Crystal	System	Method	Remark	Result
amorphous InGaZnO$_4$	O atom (bonded to 2 Ga and 1 Zn; to 2 Ga and 2 Zn without the defect; 3.68 Å from the defect) at an O vacancy (charge 0; the missing O was bonded to 2 In, 1 Ga and 1 Zn; nearest metals In at 2.1 Å, Zn at 2.2 Å, In at 2.3 Å, Ga at 2.4 Å and Zn at 3.3 Å)	LAK on r²SCAN geometries	such values missed their lab check; a learned potential made the glass	nuclear quadrupole coupling constant C_Q of ¹⁷O 4.81 MHz
amorphous phase of In-Ga-Zn-O with 2:1:2 cation stoichiometry	O atom (bonded to 2 In, 1 Ga and 1 Zn; 2.30 Å from the defect) at an O vacancy (charge +2; the missing O was bonded to 2 In, 1 Ga and 1 Zn; nearest metals Zn at 1.9 Å, Ga at 2.0 Å, In at 2.4 Å, In at 2.6 Å and Ga at 3.3 Å)	HSE06 on r²SCAN geometries	such values missed their lab check; a learned potential made the glass	nuclear quadrupole coupling constant C_Q of ¹⁷O -2.72 MHz
amorphous phase of In-Ga-Zn-O with 2:2:1 cation stoichiometry	O atom (bonded to 3 Ga at 1.82 to 1.91 Å), quenched structure 5, no defects	r²SCAN with semicore states	such values missed their lab check; a learned potential made the glass; the sign means little, as η is near 1	nuclear quadrupole coupling constant C_Q of ¹⁷O -2.59 MHz
amorphous phase of In-Ga-Zn-O with 1:3:2 cation stoichiometry	O atom (bonded to 2 Ga and 1 Zn at 1.82 to 1.94 Å), quenched structure 1, no defects	r²SCAN with semicore states	such values missed their lab check; a learned potential made the glass	nuclear quadrupole coupling constant C_Q of ¹⁷O 4.39 MHz
amorphous phase of In-Ga-Zn-O with 10:1:1 cation stoichiometry	O atom (bonded to 3 In at 2.08 to 2.16 Å), quenched structure 2, no defects	r²SCAN	such values missed their lab check; a learned potential made the glass	nuclear quadrupole coupling constant C_Q of ¹⁷O 5.14 MHz; EFG tensor asymmetry 0.57
amorphous phase of In-Ga-Zn-O with 4:2:3 cation stoichiometry	O atom (bonded to 1 In, 1 Ga and 1 Zn at 1.84 to 2.20 Å), quenched structure 1, no defects	LAK on r²SCAN geometries	such values missed their lab check; a learned potential made the glass	nuclear quadrupole coupling constant C_Q of ¹⁷O 4.72 MHz
amorphous Ga$_2$O$_3$	O atom (bonded to 3 Ga at 1.84 to 1.99 Å), quenched structure 1, no defects	LAK on r²SCAN geometries	such values missed their lab check; a learned potential made the glass; the sign means little, as η is near 1	nuclear quadrupole coupling constant C_Q of ¹⁷O 2.74 MHz
amorphous phase of In-Ga-Zn-O with 1:1:4 cation stoichiometry	O atom (bonded to 1 In, 1 Ga and 1 Zn; 3.45 Å from the defect) at interstitial H (charge -1; as a hydroxyl; nearest metals Zn at 2.5 Å, Zn at 2.6 Å, In at 2.7 Å, In at 2.8 Å and Zn at 2.9 Å)	LAK on r²SCAN geometries	such values missed their lab check; a learned potential made the glass; it may ionize in a larger cell; metals trap two of the electrons, and in HSE06 such forms are almost never as stable as charge +1	nuclear quadrupole coupling constant C_Q of ¹⁷O -3.77 MHz
amorphous Ga-Zn oxide (Ga:Zn = 1:1)	O atom (bonded to 3 Ga; 3.54 Å from the defect) at interstitial H (charge -1; as a hydroxyl; nearest metals Ga at 2.4 Å, Zn at 2.4 Å, Ga at 2.7 Å, Ga at 2.8 Å and Ga at 2.8 Å)	LAK on r²SCAN geometries	such values missed their lab check; a learned potential made the glass; metals trap two of the electrons, and in HSE06 such forms are almost never as stable as charge +1; includes a lasting rearrangement of the glass	nuclear quadrupole coupling constant C_Q of ¹⁷O 3.93 MHz
indium zinc oxide (amorphous, 1 In per 1 Zn)	O atom (bonded to 2 In and 2 Zn; 2.87 Å from the defect) at an O vacancy holding one H (charge -1; as H on metal; the missing O was bonded to 2 In and 1 Zn; nearest metals In at 1.9 Å, Zn at 2.1 Å, In at 2.2 Å, In at 3.2 Å and Zn at 3.6 Å)	HSE06 on r²SCAN geometries	such values missed their lab check; a learned potential made the glass; the structure isn't a minimum in HSE06; it may ionize in a larger cell; metals trap two of the electrons, and in HSE06 such forms are almost never as stable as charge +1	nuclear quadrupole coupling constant C_Q of ¹⁷O 1.39 MHz
amorphous In-Ga-Zn oxide (In:Ga:Zn = 5:1:6)	O atom (bonded to 1 In and 3 Zn; 2.83 Å from the defect) at an O vacancy holding one H (charge -1; as H on metal; the missing O was bonded to 2 In and 2 Zn; nearest metals In at 1.6 Å, In at 1.9 Å, In at 2.5 Å, Zn at 2.5 Å and Zn at 2.8 Å)	r²SCAN	such values missed their lab check; a learned potential made the glass; it may ionize in a larger cell; metals trap two of the electrons, and in HSE06 such forms are almost never as stable as charge +1; includes a lasting rearrangement of the glass	nuclear quadrupole coupling constant C_Q of ¹⁷O 1.50 MHz; EFG tensor asymmetry 0.72